{"formula": "terbium titanium silicide TbTiSi", "sg": "P4/nmm, No. 129", "case": "(001) slab", "xc": "RPA, on RPBE's structures", "CO adsorption energy E_ads calculated within the random-phase approximation (RPA) [eV]": -0.96}